Calculated properties

Within GFN1-xTB (tight binding), Ga2PAs [R3m, No. 160] is found to have a lowest q = 0 optical phonon frequency ν_opt (minus sign if imaginary) of 44.44 1/cm.
SrNbAsO6 [P312, No. 149] was studied in PBE, where its incompressibility equals 98 GPa.
Within PBE, CoFe [Fd-3m, No. 227] is found to have an electronic density of states near the Fermi level (within about 0.4 eV) of 1.189 states/eV per atom, a spin polarization near the Fermi level of -45.04 %, a largest atomic spin magnetic moment of 2.528 μ_B and an energy relative to the R-3m ordering of 1.294 meV/atom. As measured, Fe0.5Co0.5 (B2, Pm-3m) has an ordered moment of 3 μB (for Fe, ordered alloy, approximate value, polarised neutron diffraction).
Cu2Ga2S3Se [Pc, No. 7] was studied in PBEsol, where its formation energy from the elements equals -0.57 eV/atom.